Calculated properties

Calculations on inward diffusion of H at the Al/Ru-terminated RuAl(110) surface (the most weakly bound atom of an adsorbed layer of 10.5 H atoms/nm² (8 per cell), with the others left on the surface, from its most stable site up to 2.15 Å deep to that 2.15 to 4.3 Å deep) with RPBE on rescaled rev-vdW-DF2 geometries (remark: not checked against measurements) yield an overall ΔE‡ (no ZPE correction) of 0.14 eV.
Calculations on a near-interface Si dangling bond backed by three Si, SiO2 on Si(001) (0.7 Å into the Si from interface 2, total charge 0, reaction: Si-H + H2O → Si-OH + H2) with DFT (r2SCAN) (remark: one path at one site in one model; not checked against measurements) yield a forward reaction barrier of 1.65 eV, a reverse barrier of 1.84 eV and a total-energy change from initial to final state of -0.19 eV.
With rev-vdW-DF2, we obtain for CHCCH* dissociation into CHC* and CH* on Ir(100) (remark: not checked against measurements) a reaction energy at infinite separation of the adsorbed species of -0.79 eV.
With PBE0-D3(BJ)/SMD//B3LYP-D4, we obtain for rupture of the silicon–carbon bond of the low-k organosilicate model compound Si(OH)2F-CH3 by the NH2O⁻ anion in an aqueous medium (3 additional explicit water molecules, 1 M etchant, associative mechanism) (remark: this method missed its lab check) a reactant-complex free energy at 25 °C, referenced to the free reactants of -31.9 kJ mol⁻¹, a first transition-state free energy referenced to the reactants at infinite separation (silicon–oxygen bond formation, 25 °C) of 14.3 kJ mol⁻¹, a ΔG for forming the first intermediate, an adduct, from the separate reactants at 25 °C of -6.2 kJ mol⁻¹, a ΔG(separated reactants → TS2) for Si–O bond formation with transfer of H at 25 °C of 76.5 kJ mol⁻¹, a second-intermediate free energy referenced to the free reactants (adduct, 25 °C) of 65.4 kJ mol⁻¹ and a Gibbs energy of the third transition state relative to the separated reactants (Si-C breaking and H transfer, 25 °C) of 118.7 kJ mol⁻¹.
With harmonic transition-state theory on RPBE//rev-vdW-DF2, we obtain for N2O(a) → NO(a) + N(a) on Ru(0001) precovered with 2.9 trimethylenemethane/nm² (1.02 nm² cell, tmm: trimethylenemethane) a 300 °C reverse rate constant per site at unit coverages, log10(k/s⁻¹) of -6.6 and a log10 of the reactive sticking coefficient at 300 °C, neglecting site blocking by the layer of -9.9.
Calculations on gaseous BCl3(py) (name: trichloro(pyridine)boron) with binary-encounter-Bethe (BEB) theory on G0W0 levels//ωB97X-D3(BJ) (remark: this method missed its lab check) yield a maximum total electron-impact ionization cross section of 25.2 Å².
With r2SCAN ΔSCF, we obtain for a Mo atom (bonded to 1 O at 2.21 Å, 9 Mo at 2.59 to 3.25 Å and 1 Al at 2.75 Å; bonded to the added Al; in the electrode's outer plane) at Al on Mo's site (1.0 Å outside the electrode's outer plane) in a stack of Mo(110)/a-Al2O3/Mo(110) stack with 6.2 extra O atoms per nm² (remark: atoms' shifts narrowly missed their lab check; one small model of the interface; the stack has a lower, rebuilt form) a Mo 3d5/2 BE (vs. E_F, calibrated to one measured line) of 227.81 eV and a Mo 3d XPS chemical shift from the mean line of the electrode interior in the defect-free stack of -0.26 eV.
With hybrid DFT (HSE06), we obtain for Hf on Si's site next to O on N's site in beta-Si3N4 (P63/m) (charge 0, spin 1/2, on the N site with 3 Si at a mean 1.73 Å, about Cs symmetry, nucleus: Si with 1 O at 1.70 Å and 3 N at 1.70 to 1.71 Å, 3.29 Å from the atom with the most spin) (remark: this charge is never the stable one) a ∫(ρ↑ − ρ↓) dV over the atom's Voronoi cell of 0.004 electrons, a N_s↑ − N_s↓ in the atom's PAW sphere of 0.001 electrons and a N_p↑ − N_p↓ in the atom's PAW sphere of 0.002 electrons.
With r2SCAN on HSE06 geometries, we obtain for the complex formed by a substitutional Sc impurity at the Si site and a substitutional Mg impurity at the Si site in 4H-SiC (P6_3mc) (4H polytype, charge +1, spin 2, on the hexagonal site of Si and the quasi-cubic site of Si, about Cs symmetry, nucleus: C with 2 Si at 1.82 Å, 1 Mg at 2.09 Å and 1 Sc at 2.16 Å, 3.3 Å from the atom with the most spin) (remark: the ground state is unsure) a ∫(ρ↑ − ρ↓) dV over the atom's Voronoi cell of 0.549 electrons.
With r2SCAN+rVV10, we obtain for the band of the bend of OH bonded to Si (mixed with the Si-O stretch of OH bonded to Si; the lower in wavenumber of 2 such; one mode per cell) at the reacting site before the step Hf-O-H* + AlMe3 → Hf-O-AlMe2* + CH4 (earlier: HfCl4 binds at O-H and loses Cl as HCl, then H2O replaces the grafted group's Cl with OH, releasing HCl (three times)) on α-cristobalite SiO2(101) with a single-silanol density of 4.9 nm⁻² (1.6 nm² supercell) a proportion of the band due to the named motion of 67 %.
With PBEsol on rescaled r2SCAN geometries, we obtain for decohesion between adjacent (001) planes in Bi2O2Se (I4/mmm) (anti-ThCr2Si2-type structure, cut between atomic planes 1.81 Å apart, with Se outermost on one side and Bi on the other) (remark: not checked against measurements; may depend on the slab's thickness) a rigid decohesion energy (sum over both surfaces, no relaxation) of 3.05 J/m^2.
Calculations on the reaction Hf(HN(CH3)2)(N(CH3)2)3N* → Hf(N(CH3)2)3N* + HN(CH3)2* on Hf/N-terminated HfN(100) with harmonic transition-state theory on rev-vdW-DF2 (remark: this method missed its lab check on barriers; only an estimate, as no saddle converged) yield a log10(k_f/s⁻¹) at 200 °C of 5.1, a log10(k_f/s⁻¹) at 300 °C of 6.8, a log10(k_f/s⁻¹) at 400 °C of 8.1 and a 300 °C reverse rate constant per site at unit coverages, log10(k/s⁻¹) of 2.3.
Calculations on the reaction Al-O + NH3 → Al-NH2 + H-O of one molecule with one Al-O bond in Al3O3N in the amorphous state (at one 1.78 Å bond picked for a low transition state and for a low product, with the attacked Al bonded to 4 O and 1 N, and the leaving O to 3 Al at angles of 131° and 134° to the bond, in the product) with r2SCAN+rVV10 (remark: a learned potential made the glass; other bonds change too; the attacked bond doesn't fully break) yield an Al–O distance for the scissile bond (attacked to departing atom) of 1.91 Å, a d(Al–N) between the attacked atom and the N from the molecule of 2.03 Å, a d(N_molecule–H_transferred) of 2.64 Å and an O···H distance (leaving atom to transferred atom) of 0.97 Å.
With DFT-PBEsol, we obtain for tetragonal (P42/nmc) Hf0.5Zr0.5O2 with Si on 3.12% of the cation sites and uncompensated vacancies on 3.12% of the O sites (stress-free, one quasi-random Zr16Hf15SiO62 cell) (remark: the same calculation in r2SCAN+rVV10 missed its lab check) an energy relative to the polar orthorhombic Pca2_1 phase of 24.8 meV per formula unit.
Calculations on gaseous TaH2F2 (name: difluorodihydridotantalum) with binary-encounter-Bethe (BEB) theory on G0W0 levels//ωB97X-D3(BJ) (remark: not checked against measurements) yield a total ionization cross section at an incident electron energy of 10 eV of 0.186 Å², a total ionization cross section at an incident electron energy of 12 eV of 0.403 Å², a total ionization cross section at an incident electron energy of 15 eV of 1.22 Å², a total ionization cross section at an incident electron energy of 20 eV of 2.89 Å², a total ionization cross section at an incident electron energy of 30 eV of 5.31 Å² and a total ionization cross section at an incident electron energy of 50 eV of 7.26 Å².
With HSE06-D3(BJ)//r2SCAN+rVV10, we obtain for the reaction SiH3* → SiH2* + H* (decomposition of an adsorbed fragment; the group's H moves to a surface C atom that is bonded to its site) at two bonded surface atoms (C-SiH3 and bare C) on otherwise H-covered diamond(110) (1.07 nm² surface cell) (remark: r2SCAN+rVV10 missed its lab check on barriers; the reference surface relaxed to a lower form) a reaction barrier of 1.00 eV and a reverse barrier of 1.22 eV.